First-principles data

With r2SCAN, we obtain for the Rh<sub>Ti</sub> defect in antiferrodistortive strontium titanium oxide (M<sub>tot</sub> = 1 μ_B at q = 0, M<sub>tot</sub> = 0 μ_B at q = -1) (remark: depends on the cell's size; may include a distortion of the host itself; this method missed its lab check) a (0/−) CTL above the VBM of 0.81 eV and a (0/−) CTL below the CBM of 1.50 eV.

Calculations on the Au<sub>Zn</sub> defect in zinc(II) selenide (ZnSe) (M<sub>tot</sub> = 1 μ_B at q = 0, M<sub>tot</sub> = 0 μ_B at q = -1) with DD-r²SCAN yield a (0/−) CTL above the VBM of 0.87 eV and a (0/−) CTL below the CBM of 1.94 eV. In the lab, ZnSe (F-43m) shows a defect level above the valence band of 550 meV (for Au, acceptor).

Calculations on interstitial C in cubic Sc2O3 (space group Ia-3) with r²SCAN with HSE06 band edges (remark: a lower state may be missing; the host's gap may be too narrow) yield a (−/2−) CTL above the VBM of 4.33 eV and a (−/2−) CTL below the CBM of 1.36 eV.

Calculations on an added Ca atom in a-Si:H (H content 10 at.%) (average of the lowest-energy sites of the cells) with PBEsol on r²SCAN geometries (remark: not checked against measurements; a learned potential made the glass) yield a (2+/0) CTL above the VBM of 0.34 eV.

With HSE06, we obtain for the V<sub>Al</sub>–O<sub>As</sub> complex in aluminium arsenide (AlAs) (most stable geometry for each charge state) (remark: the spin is unsure; not checked against measurements) a (0/−) CTL above the VBM of 0.71 eV, a pressure coefficient of the (0/-1) transition level relative to the valence band maximum of -10 meV/GPa and a pressure coefficient of the (0/-1) transition level relative to the conduction band, as depth below the CBM of -11 meV/GPa.

Calculations on the Co<sub>i</sub> defect in arsenic(III) selenide (As<sub>2</sub>Se<sub>3</sub>) (space group C2/m) with HSE06 (remark: a lower state may be missing; less sure for a partly filled d or f shell; a charge may not be stable; this method missed its lab check) yield a (+/0) CTL above the VBM of 0.91 eV, a (+/0) CTL below the CBM of 0.11 eV, a (0/−) CTL above the VBM of 0.98 eV and a (0/−) CTL below the CBM of 0.04 eV.

With DD-r²SCAN, we obtain for the V<sub>O</sub>–Ba<sub>Hf</sub> complex in m-hafnium dioxide (on O bonded to 3 Hf at 2.08 Å on average, magnetization 0 μB per cell at charge 0 and 1 μB per cell at charge -1) a (0/−) CTL above the VBM of 5.13 eV and a (0/−) CTL below the CBM of 1.45 eV.

With HSE06, we obtain for Cr on Ga's site in zinc-blende GaP (space group F-43m) (in its lowest form at each charge) (remark: not checked against measurements) a (+/0) CTL above the VBM of 0.28 eV, a pressure coefficient of the (+1/0) transition level relative to the valence band maximum of 2 meV/GPa and a pressure coefficient of the (+1/0) transition level relative to the conduction band, as depth below the CBM of -22 meV/GPa. Experimentally, GaP (F-43m) has a defect level above the valence band of 0.5 eV (for Cr, donor (0/+), substitutional on cation site).

With DD-RSH-CAM, we obtain for the Pd<sub>Al</sub> defect in AlGa<sub>3</sub>P<sub>4</sub> (space group P-43m) (chemically ordered alloy) (remark: less sure for a partly filled d or f shell; a charge may not be stable) a (2−/3−) CTL above the VBM of 2.27 eV and a (2−/3−) CTL below the CBM of 0.10 eV.

With HSE06, we obtain for the V<sub>Si</sub>–V<sub>O</sub> complex in disilicon dinitride oxide (Si<sub>2</sub>N<sub>2</sub>O) (space group Cmc2<sub>1</sub>) (most stable geometry for each charge state) (remark: not checked against measurements) a (−/2−) CTL above the VBM of 3.08 eV, a pressure coefficient of the (-1/-2) transition level relative to the valence band maximum of 29 meV/GPa and a pressure coefficient of the (-1/-2) transition level relative to the conduction band, as depth below the CBM of 29 meV/GPa.

With DD-RSH-CAM, we obtain for Sn on Se's site in rhombohedral Bi2Se3 (space group R-3m) (on the 6c site with 3 Bi neighbours at a mean 2.85 Å) (remark: spin-orbit coupling matters here, and is left out; a less sure level; may be too deep; this method missed its lab check) a (4+/3+) CTL above the VBM of 0.49 eV and a (4+/3+) CTL below the CBM of 0.25 eV.

With HSE06, we obtain for the B<sub>i</sub> defect in AlInP<sub>2</sub> (space group P-4m2) (remark: a lower state may be missing; this method missed its lab check) a (3+/+) CTL above the VBM of 0.45 eV and a (3+/+) CTL below the CBM of 1.82 eV.

Calculations on interstitial B in BN (space group F-43m) (net spin 0 μB at charge +1 and 1 μB at charge 0, in a metastable form at charge 0) with HSE06 yield a (+/0) CTL above the VBM of 4.46 eV and a (+/0) CTL below the CBM of 1.33 eV.

Calculations on the V<sub>Zn</sub>–N<sub>O</sub> complex in zinc(II) oxide (ZnO) (overall spin moment 2 μB when the defect charge is +1, 1 μB when it is 0, metastable arrangement when it is +1) with DD-r²SCAN (remark: one charge is never the lowest (negative U)) yield a (+/0) CTL above the VBM of 2.38 eV and a (+/0) CTL below the CBM of 0.97 eV.

With DD-r²SCAN, we obtain for the Zn<sub>Cu</sub>–Cl<sub>O</sub> complex in dicopper oxide (Cu<sub>2</sub>O) (space group Pn-3m) (most stable geometry for each charge state) (remark: not checked against measurements) a (+/0) CTL above the VBM of 0.27 eV, a pressure coefficient of the (+1/0) transition level relative to the valence band maximum of -89 meV/GPa and a pressure coefficient of the (+1/0) transition level relative to the conduction band, as depth below the CBM of 109 meV/GPa.

Calculations on Ge on Zr's site next to Si on Zr's site in monoclinic ZrO2 (space group P21/c) (in its lowest form at each charge) with r2SCAN (remark: not checked against measurements) yield a (+/0) CTL above the VBM of 0.24 eV, a pressure coefficient of the (+1/0) transition level relative to the valence band maximum of 10 meV/GPa and a pressure coefficient of the (+1/0) transition level relative to the conduction band, as depth below the CBM of -9 meV/GPa.

With HISS, we obtain for the Ga<sub>Si</sub>–Al<sub>Si</sub> complex in elemental silicon (Si) (M<sub>tot</sub> = 0 μ_B at q = 0, M<sub>tot</sub> = 1 μ_B at q = -1) (remark: this method missed its lab check) a (0/−) CTL above the VBM of 0.64 eV and a (0/−) CTL below the CBM of 0.78 eV.

With r²SCAN+rVV10 with HSE06 band edges, we obtain for the Au<sub>Sb</sub> defect in orthorhombic antimony(III) selenide (at the 4c position, 6 × Se at ⟨d⟩ = 2.95 Å) (remark: spin-orbit coupling matters here, and is left out; less sure for a partly filled d or f shell; a charge may not be stable) a (4+/0) CTL above the VBM of 0.15 eV, a (4+/0) CTL below the CBM of 1.26 eV, a (0/−) CTL above the VBM of 0.65 eV, a (0/−) CTL below the CBM of 0.76 eV, a (−/2−) CTL above the VBM of 0.74 eV and a (−/2−) CTL below the CBM of 0.67 eV.

Calculations on an adatom of Zr on free-standing monolayer 2H-MoTe2 with HSE06 (remark: the same atoms are lower as another defect; such values missed their lab check) yield a (0/−) CTL above the VBM of 1.39 eV, a (0/−) CTL below the CBM of 0.18 eV and an ε(0/-1) − E<sub>vac</sub> of -3.82 eV.

Calculations on the H<sub>i</sub> defect in wurtzite beryllia (overall spin moment 0 μB when the defect charge is +1, 1 μB when it is 0, metastable arrangement when it is +1) with DD-r²SCAN (remark: one charge is never the lowest (negative U)) yield a (+/0) CTL above the VBM of 6.95 eV and a (+/0) CTL below the CBM of 4.76 eV.

Calculations on Ag on Mg's site in MgO (space group Fm-3m) (net spin 1 μB at charge +2 and 2 μB at charge +1) with HISS (remark: this method missed its lab check) yield a (2+/+) CTL above the VBM of 0.65 eV and a (2+/+) CTL below the CBM of 7.16 eV.

With DD-r²SCAN, we obtain for a vacancy of Ti in rutile TiO2 (space group P42/mnm) (net spin 1 μB at charge -3 and 0 μB at charge -4) (remark: one charge is never the lowest (negative U); depends on the cell's size; the host itself traps this carrier about as well) a (3−/4−) CTL above the VBM of 0.38 eV and a (3−/4−) CTL below the CBM of 3.09 eV.

With HSE06, we obtain for a Mo-site Nb next to a S-site P in an unsupported 2H-MoS<sub>2</sub> monolayer (remark: such values missed their lab check) a (0/−) CTL above the VBM of 0.72 eV, a (0/−) CTL below the CBM of 1.50 eV, an ε(0/-1) − E<sub>vac</sub> of -5.66 eV, a (−/2−) CTL above the VBM of 1.87 eV, a (−/2−) CTL below the CBM of 0.35 eV and an ε(-1/-2) − E<sub>vac</sub> of -4.50 eV.

With dielectric-dependent range-separated hybrid r²SCAN, we obtain for substitutional Ta at the W site in a freestanding 2H-WSe<sub>2</sub> monolayer under a compressive biaxial strain of 2% (remark: depends on the cell's size; such values missed their lab check) a (0/−) CTL above the VBM of 0.83 eV, a (0/−) CTL below the CBM of 1.84 eV and an ε(0/-1) − E<sub>vac</sub> of -4.87 eV.

With r2SCAN, we obtain for an added Ni atom in a-As<sub>2</sub>Se<sub>3</sub> (average of the lowest-energy sites of the cells) (remark: not checked against measurements; a learned potential made the glass; the guest binds to a flaw of the glass in some cells) a (2+/+) CTL above the VBM of 0.11 eV, a (+/0) CTL above the VBM of 0.25 eV and a (0/−) CTL above the VBM of 1.05 eV.

Calculations on the Ru<sub>i</sub> defect in rhombohedral perovskite lanthanum aluminum oxide with r²SCAN with HSE06 band edges (remark: a lower state may be missing; less sure for a partly filled d or f shell; r2SCAN misplaces the host's 4f levels; the host's gap may be too narrow) yield a (3+/2+) CTL above the VBM of 1.36 eV, a (3+/2+) CTL below the CBM of 3.96 eV, a (2+/+) CTL above the VBM of 1.98 eV, a (2+/+) CTL below the CBM of 3.33 eV, a (+/0) CTL above the VBM of 2.90 eV and a (+/0) CTL below the CBM of 2.42 eV.

Calculations on the N_O defect in a-Ga-Zn-O (Ga/Zn = 1/1) (averaged over sites) with r2SCAN (remark: a learned potential made the glass; not checked against measurements, and a related check on crystals missed) yield a (+/−) CTL above the VBM of 0.55 eV.

Calculations on the K<sub>Al</sub> defect in aluminium nitride (AlN) (M<sub>tot</sub> = 0 μ_B at q = 0, M<sub>tot</sub> = 1 μ_B at q = -1) with DD-r²SCAN (remark: the spin is unsure; may be a broken-symmetry spin state) yield a (0/−) CTL above the VBM of 2.23 eV and a (0/−) CTL below the CBM of 4.42 eV.

With r²SCAN with HSE06 band edges, we obtain for the Mo<sub>Ti</sub> defect in rhombohedral barium titanium oxide (remark: less sure for a partly filled d or f shell; a charge may not be stable; the host's gap is unsure) a (2+/+) CTL above the VBM of 2.71 eV, a (2+/+) CTL below the CBM of 1.25 eV, a (+/0) CTL above the VBM of 2.89 eV, a (+/0) CTL below the CBM of 1.07 eV, a (0/−) CTL above the VBM of 2.95 eV and a (0/−) CTL below the CBM of 1.01 eV.

With DD-RSH-CAM, we obtain for Fe on Ta's site in ferroelectric LiTaO3 (space group R3c) (remark: less sure for a partly filled d or f shell; a charge may not be stable; the carriers may be the host's own; this method missed its lab check) a (4+/3+) CTL above the VBM of 1.44 eV and a (4+/3+) CTL below the CBM of 5.10 eV.

With HSE06, we obtain for the Mn<sub>W</sub> defect in tungstic oxide (WO<sub>3</sub>) (space group P2<sub>1</sub>/c) (remark: less sure for a partly filled d or f shell; the host's gap is unsure; this method missed its lab check) a (+/2−) CTL above the VBM of 1.53 eV and a (+/2−) CTL below the CBM of 1.64 eV.

With HSE06, we obtain for the Be<sub>i</sub>–Fe<sub>Ga</sub> complex in gallium(III) nitride (GaN) (most stable geometry for each charge state) (remark: not checked against measurements) a (+/0) CTL above the VBM of 3.07 eV, a pressure coefficient of the (+1/0) transition level relative to the valence band maximum of 21 meV/GPa and a pressure coefficient of the (+1/0) transition level relative to the conduction band, as depth below the CBM of 18 meV/GPa.